At the GGA-PBEsol level, Mo4Al3 in I4/mmm (remark: without LO-TO splitting) shows an ω_max(Γ) of 371 1/cm.
According to PET-OMat-S (machine-learned potential), LiCa2AgBr6 in R3 (+3% uniaxial strain along [1-100]) (remark: without LO-TO splitting) has an ω_max(Γ) of 215 1/cm.
At the r²SCAN level, Pt2AgAu in P2/m (remark: without LO-TO splitting) shows an ω_max(Γ) of 196 1/cm.
At the MACE-MPA-0 (machine-learned potential) level, Ca2RuZnO6 in I4/m (on the lattice of Sr2RuZnO6) (remark: without LO-TO splitting) shows an ω_max(Γ) of 648 1/cm.
At the HSE06 level, Ta2AgAl in I4/mmm (remark: without LO-TO splitting) shows an ω_max(Γ) of 292 1/cm.
According to PET-OMAD-S (machine-learned potential), NaTlSe2 in P-6m2 (remark: without LO-TO splitting) has an ω_max(Γ) of 192 1/cm.
According to GGA-PBEsol, BAl2P2As in I-4m2 (remark: without LO-TO splitting) has an ω_max(Γ) of 629 1/cm.
At the GGA-PBEsol level, PdCdF6 in R-3 (remark: without LO-TO splitting) shows an ω_max(Γ) of 574 1/cm.
At the PET-OMat-S (machine-learned potential) level, HfGaAl2 in I4/mmm (remark: without LO-TO splitting) shows an ω_max(Γ) of 305 1/cm.
According to CHGNet 0.3.0+D3(BJ) (machine-learned potential), AuO2F6 in P-1 (at 3 GPa) (remark: without LO-TO splitting) has an ω_max(Γ) of 1801 1/cm.
At the HISS level, Pt2CoAl3 in P4/mmm (+1.5% uniaxial strain along [110]) (remark: without LO-TO splitting) shows an ω_max(Γ) of 405 1/cm.
According to r²SCAN, SrAu2SiS3Se in P1 (remark: without LO-TO splitting) has an ω_max(Γ) of 504 1/cm.